ordered CdAs1.75P0.25 in P1 was studied in r2SCAN, where its alloy formation enthalpy from the Pna21 parent compounds CdP2 and CdAs2 equals 8.553 meV atom⁻¹.